Mo(NH)(PF<sub>3</sub>)<sub>2</sub> adsorbate on the mixed molybdenum/nitrogen termination of beta-Mo<sub>2</sub>N(001) / optB88-vdW//rev-vdW-DF2 (remark: the same calculation in rev-vdW-DF2 missed its lab check) / ΔE<sub>f</sub> (vs. Mo(s), HF(g), PH<sub>3</sub>(g), NH<sub>3</sub>(g), H<sub>2</sub>(g)): -5.65 eV